Calculated properties

Q: What does r²SCAN give for the (01-12) surface of Cr2TiCN2 (P-3m1)?
A: The surface energy per unit area is 1.64 J/m^2.

Task: estimate the r²SCAN result for the (031) surface plane of Fe<sub>3</sub>La<sub>2</sub>O<sub>7</sub> (#4) (remark: may be polar).
Answer: surface energy per unit area 0.98 J/m^2

Task: estimate the r2SCAN+rVV10 result for the (100) surface of HgCdGeSiP4 (I-4).
Answer: surface energy per unit area 1.00 J/m^2

Q: What does r²SCAN give for the (101) surface plane of AlCuHg<sub>2</sub>S<sub>4</sub> (#82) (remark: perhaps lowered by a distortion)?
A: The surface energy per unit area is 0.48 J/m^2.